{"formula": "SiH(CH3)3(ads) → SiH(CH3)2(ads) + CH3(ads) on Ni(111)", "xc": "harmonic transition-state theory on r2SCAN+rVV10//rev-vdW-DF2", "remark": "the same calculation in rev-vdW-DF2 missed its lab check on barriers; it probably has a faster way to split", "200 °C forward rate constant, log10(k/s⁻¹)": -0.6, "300 °C forward rate constant, log10(k/s⁻¹)": 1.4, "400 °C forward rate constant, log10(k/s⁻¹)": 2.9, "base-10 logarithm of the per-site reverse rate constant in s⁻¹ at 300 °C and unit coverages": -8.4, "reactive sticking coefficient at 300 °C (log10)": -9.6}
{"formula": "MoO2I* dissociation to MoOI* + O* over the hexagonal MoSi2(10-11) surface with Si termination", "xc": "harmonic transition-state theory on RPBE//rev-vdW-DF2", "remark": "no saddle, as the path falls straight to the products", "200 °C forward rate constant, log10(k/s⁻¹)": 2.4, "300 °C forward rate constant, log10(k/s⁻¹)": 4.2, "400 °C forward rate constant, log10(k/s⁻¹)": 5.4, "base-10 logarithm of the per-site reverse rate constant in s⁻¹ at 300 °C and unit coverages": 4.1}
{"formula": "dissociation of adsorbed AlHF into adsorbed AlH and F on the Al/Ir-terminated IrAl(110) surface", "xc": "harmonic transition-state theory on optB88-vdW//rev-vdW-DF2", "remark": "the same calculation in rev-vdW-DF2 missed its lab check on barriers; a bond is so stretched that an adsorbate may be little more than its pieces", "200 °C forward rate constant, log10(k/s⁻¹)": -3.4, "300 °C forward rate constant, log10(k/s⁻¹)": -0.6, "400 °C forward rate constant, log10(k/s⁻¹)": 1.3}
{"formula": "decomposition of adsorbed Al(C2H5)Cl2 to adsorbed AlCl2 and adsorbed C2H5 on Al/Co-terminated CoAl(110)", "xc": "harmonic transition-state theory on r2SCAN+rVV10//rev-vdW-DF2", "remark": "the same calculation in rev-vdW-DF2 missed its lab check on barriers; the slab's lower magnetic state isn't used", "200 °C forward rate constant, log10(k/s⁻¹)": 10.2, "300 °C forward rate constant, log10(k/s⁻¹)": 10.5, "400 °C forward rate constant, log10(k/s⁻¹)": 10.7, "base-10 logarithm of the per-site reverse rate constant in s⁻¹ at 300 °C and unit coverages": 5.7, "reactive sticking coefficient at 300 °C (log10)": 0.0}
{"formula": "surface reaction cyclo[C(CHC)CCCHCHCH](ads) → cyclo[C(CC)CCCHCHCH](ads) + H(ads) on Mo(321)", "xc": "harmonic transition-state theory on optB88-vdW//rev-vdW-DF2", "remark": "the same calculation in rev-vdW-DF2 missed its lab check on barriers", "200 °C forward rate constant, log10(k/s⁻¹)": 3.4, "300 °C forward rate constant, log10(k/s⁻¹)": 5.2, "400 °C forward rate constant, log10(k/s⁻¹)": 6.4, "base-10 logarithm of the per-site reverse rate constant in s⁻¹ at 300 °C and unit coverages": 2.5}
{"formula": "the reaction cyclo[C(CH(CH2)2)CHCC(CH3)(O)CHCH]* + O* → cyclo[C(CH(CH2)2)CCHC(CH3)(O)CCH]* + OH* on Ru(10-15)", "xc": "harmonic transition-state theory on rev-vdW-DF2", "remark": "this method missed its lab check on barriers", "log10 of the forward rate constant in s⁻¹ at 200 °C, per site at unit coverages": -0.9, "log10 of the forward rate constant in s⁻¹ at 300 °C, per site at unit coverages": 1.5, "log10 of the forward rate constant in s⁻¹ at 400 °C, per site at unit coverages": 3.2, "base-10 logarithm of the per-site reverse rate constant in s⁻¹ at 300 °C and unit coverages": 4.1}
{"formula": "reaction Al(N(CH3)2)(MeCp)* → Al(N(CH3)2)* + (MeCp)* on Al/Sc-terminated Al3Sc(111)", "xc": "harmonic transition-state theory on RPBE//rev-vdW-DF2", "remark": "the surface itself rearranges", "200 °C forward rate constant, log10(k/s⁻¹)": 9.0, "300 °C forward rate constant, log10(k/s⁻¹)": 9.6, "400 °C forward rate constant, log10(k/s⁻¹)": 10.1, "base-10 logarithm of the per-site reverse rate constant in s⁻¹ at 300 °C and unit coverages": 3.9}
{"formula": "elementary step *Al(CH3CH(CH2)CH3)2 → *Al(CH3CH(CH2)CH3) + *CH3CH(CH2)CH3 over the Al–Rh-terminated RhAl (110) facet", "xc": "harmonic transition-state theory on r2SCAN+rVV10//rev-vdW-DF2", "remark": "the same calculation in rev-vdW-DF2 missed its lab check on barriers", "200 °C forward rate constant, log10(k/s⁻¹)": 8.4, "300 °C forward rate constant, log10(k/s⁻¹)": 9.1, "400 °C forward rate constant, log10(k/s⁻¹)": 9.6, "base-10 logarithm of the per-site reverse rate constant in s⁻¹ at 300 °C and unit coverages": 9.3}
{"formula": "CH3C(CH)CH3_ads → CH3C(C)CH3_ads + H_ads on silicon-terminated TaSi2(10-12)", "xc": "harmonic transition-state theory on r2SCAN+rVV10//rev-vdW-DF2", "remark": "the same calculation in rev-vdW-DF2 missed its lab check on barriers", "200 °C forward rate constant, log10(k/s⁻¹)": 3.1, "300 °C forward rate constant, log10(k/s⁻¹)": 4.8, "400 °C forward rate constant, log10(k/s⁻¹)": 6.0, "base-10 logarithm of the per-site reverse rate constant in s⁻¹ at 300 °C and unit coverages": 4.4}
{"formula": "dissociation of adsorbed CH3CH(CH3)NCHCHNC(CH3)CH3 into adsorbed CH3CH(CH3)NCHCHNC(CH2)CH3 and H on the Al/Ni-terminated NiAl(110) surface", "xc": "harmonic transition-state theory on r2SCAN+rVV10//rev-vdW-DF2", "remark": "the same calculation in rev-vdW-DF2 missed its lab check on barriers", "200 °C forward rate constant, log10(k/s⁻¹)": 4.7, "300 °C forward rate constant, log10(k/s⁻¹)": 6.1, "400 °C forward rate constant, log10(k/s⁻¹)": 7.1, "base-10 logarithm of the per-site reverse rate constant in s⁻¹ at 300 °C and unit coverages": 5.5}
{"formula": "reaction of adsorbed cyclo[C(O)CH2CHCHCHCHCHCH] with adsorbed O to adsorbed cyclo[C(O)CHCHCHCHCHCHCH] and OH on Cu(111)", "xc": "harmonic transition-state theory on r2SCAN+rVV10//rev-vdW-DF2", "remark": "the same calculation in rev-vdW-DF2 missed its lab check on barriers", "log10 of the forward rate constant in s⁻¹ at 200 °C, per site at unit coverages": 5.4, "log10 of the forward rate constant in s⁻¹ at 300 °C, per site at unit coverages": 6.8, "log10 of the forward rate constant in s⁻¹ at 400 °C, per site at unit coverages": 7.7, "base-10 logarithm of the per-site reverse rate constant in s⁻¹ at 300 °C and unit coverages": 1.8}
{"formula": "elementary step IrCl3* + * → IrCl2* + Cl* on Ir(111)", "xc": "harmonic transition-state theory on RPBE//rev-vdW-DF2", "remark": "it probably has a faster way to split", "200 °C forward rate constant, log10(k/s⁻¹)": 8.3, "300 °C forward rate constant, log10(k/s⁻¹)": 9.1, "400 °C forward rate constant, log10(k/s⁻¹)": 9.6, "reactive sticking coefficient at 300 °C (log10)": 0.0}
{"formula": "*CH2CHN(CH2)CH2 → *CH2CHNCH2 + *CH2 on the Si-terminated (111) facet of NiSi2", "xc": "harmonic transition-state theory on RPBE//rev-vdW-DF2", "200 °C forward rate constant, log10(k/s⁻¹)": -0.1, "300 °C forward rate constant, log10(k/s⁻¹)": 2.3, "400 °C forward rate constant, log10(k/s⁻¹)": 4.0, "base-10 logarithm of the per-site reverse rate constant in s⁻¹ at 300 °C and unit coverages": 4.8}
{"formula": "elementary step C2H5* + O* → C2H4* + OH* on Rh(111)", "xc": "harmonic transition-state theory on optB88-vdW//rev-vdW-DF2", "remark": "the same calculation in rev-vdW-DF2 missed its lab check on barriers", "log10 of the forward rate constant in s⁻¹ at 200 °C, per site at unit coverages": 1.2, "log10 of the forward rate constant in s⁻¹ at 300 °C, per site at unit coverages": 3.2, "log10 of the forward rate constant in s⁻¹ at 400 °C, per site at unit coverages": 4.6, "base-10 logarithm of the per-site reverse rate constant in s⁻¹ at 300 °C and unit coverages": 2.9}
{"formula": "conversion of cyclo[C(CH3)(SiH)CHCHCHCH]* to cyclo[C(CH3)(Si)CHCHCHCH]* + H* over PtSi(011) (Si-terminated, axes chosen so that b < a < c)", "xc": "harmonic transition-state theory on rev-vdW-DF2", "remark": "this method missed its lab check on barriers", "200 °C forward rate constant, log10(k/s⁻¹)": 9.3, "300 °C forward rate constant, log10(k/s⁻¹)": 10.1, "400 °C forward rate constant, log10(k/s⁻¹)": 10.6, "base-10 logarithm of the per-site reverse rate constant in s⁻¹ at 300 °C and unit coverages": 7.2}
{"formula": "the reaction Co(iPr-amd)* → Co(CH3CH(CH2)NC(CH3)NCH(CH3)CH3)* + H* on Co/Si-terminated CoSi(100)", "case": "iPr-amd: N,N'-diisopropylacetamidinate", "xc": "harmonic transition-state theory on r2SCAN+rVV10//rev-vdW-DF2", "remark": "the same calculation in rev-vdW-DF2 missed its lab check on barriers; the energy of spin polarization is rev-vdW-DF2's; the slab's lower magnetic state isn't used", "200 °C forward rate constant, log10(k/s⁻¹)": 4.7, "300 °C forward rate constant, log10(k/s⁻¹)": 6.3, "400 °C forward rate constant, log10(k/s⁻¹)": 7.4, "base-10 logarithm of the per-site reverse rate constant in s⁻¹ at 300 °C and unit coverages": 4.9}
{"formula": "the reaction Al(CH3)2Cl* + CuI* → Al(CH3)2ClI* + Cu* on Al-terminated θ-CuAl2(001)", "xc": "harmonic transition-state theory on r2SCAN+rVV10//rev-vdW-DF2", "remark": "the same calculation in rev-vdW-DF2 missed its lab check on barriers; only an estimate, as no saddle converged", "log10 of the forward rate constant in s⁻¹ at 200 °C, per site at unit coverages": 3.9, "log10 of the forward rate constant in s⁻¹ at 300 °C, per site at unit coverages": 5.2, "log10 of the forward rate constant in s⁻¹ at 400 °C, per site at unit coverages": 6.1}
{"formula": "elementary step *AlH3Cl + *WO2Cl → *WHO2Cl + *AlH2Cl on the W(110) surface", "xc": "harmonic transition-state theory on r2SCAN+rVV10//rev-vdW-DF2", "remark": "the same calculation in rev-vdW-DF2 missed its lab check on barriers", "log10 of the forward rate constant in s⁻¹ at 200 °C, per site at unit coverages": 5.9, "log10 of the forward rate constant in s⁻¹ at 300 °C, per site at unit coverages": 7.0, "log10 of the forward rate constant in s⁻¹ at 400 °C, per site at unit coverages": 7.8, "base-10 logarithm of the per-site reverse rate constant in s⁻¹ at 300 °C and unit coverages": 10.1}
{"formula": "*CH3NH → *CH3 + *NH on the Si-terminated (110) facet of Mo5Si3", "xc": "harmonic transition-state theory on rev-vdW-DF2", "remark": "this method missed its lab check on barriers", "200 °C forward rate constant, log10(k/s⁻¹)": -10.8, "300 °C forward rate constant, log10(k/s⁻¹)": -6.5, "400 °C forward rate constant, log10(k/s⁻¹)": -3.5, "base-10 logarithm of the per-site reverse rate constant in s⁻¹ at 300 °C and unit coverages": -10.8}
{"formula": "the reaction SiHCl3* → SiCl3* + H* on Ru/Si-terminated CsCl-type RuSi(110)", "xc": "harmonic transition-state theory on rev-vdW-DF2", "remark": "this method missed its lab check on barriers; the path may rise further; it probably has a faster way to split; only an estimate, as no saddle converged", "200 °C forward rate constant, log10(k/s⁻¹)": 11.9, "300 °C forward rate constant, log10(k/s⁻¹)": 11.9, "400 °C forward rate constant, log10(k/s⁻¹)": 12.0, "base-10 logarithm of the per-site reverse rate constant in s⁻¹ at 300 °C and unit coverages": 0.6, "reactive sticking coefficient at 300 °C (log10)": -1.1}
{"formula": "the reaction SiH4* + Br* → SiH3* + HBr* on Si-terminated TiSi(210) (axes b < c < a)", "xc": "harmonic transition-state theory on RPBE//rev-vdW-DF2", "remark": "only an estimate, as no saddle converged", "log10 of the forward rate constant in s⁻¹ at 200 °C, per site at unit coverages": -0.7, "log10 of the forward rate constant in s⁻¹ at 300 °C, per site at unit coverages": 1.9, "log10 of the forward rate constant in s⁻¹ at 400 °C, per site at unit coverages": 3.8, "base-10 logarithm of the per-site reverse rate constant in s⁻¹ at 300 °C and unit coverages": 11.4}
{"formula": "elementary step NH* + O* → OH* + N* on RuAl(100) with Al termination", "xc": "harmonic transition-state theory on r2SCAN+rVV10//rev-vdW-DF2", "remark": "the same calculation in rev-vdW-DF2 missed its lab check on barriers; a lower minimum lies just before the saddle", "log10 of the forward rate constant in s⁻¹ at 200 °C, per site at unit coverages": 6.8, "log10 of the forward rate constant in s⁻¹ at 300 °C, per site at unit coverages": 7.8, "log10 of the forward rate constant in s⁻¹ at 400 °C, per site at unit coverages": 8.5}
{"formula": "the reaction SiHN(C(CH3)(NCH(CH3)2))(CH(CH3)2)* → SiN(C(CH3)(NCH(CH3)2))(CH(CH3)2)* + H* on Co(0001)", "xc": "harmonic transition-state theory on rev-vdW-DF2", "remark": "this method missed its lab check on barriers", "200 °C forward rate constant, log10(k/s⁻¹)": 8.1, "300 °C forward rate constant, log10(k/s⁻¹)": 8.8, "400 °C forward rate constant, log10(k/s⁻¹)": 9.3, "base-10 logarithm of the per-site reverse rate constant in s⁻¹ at 300 °C and unit coverages": 5.7}
{"formula": "reaction Ir(acac)2* → Ir(CH3C(O)CHC(CH2)O)(acac)* + H* on Si-terminated IrSi(011) (axes b < a < c)", "case": "acac: acetylacetonate", "xc": "harmonic transition-state theory on rev-vdW-DF2", "remark": "this method missed its lab check on barriers", "200 °C forward rate constant, log10(k/s⁻¹)": 7.6, "300 °C forward rate constant, log10(k/s⁻¹)": 8.3, "400 °C forward rate constant, log10(k/s⁻¹)": 8.8, "base-10 logarithm of the per-site reverse rate constant in s⁻¹ at 300 °C and unit coverages": 8.7}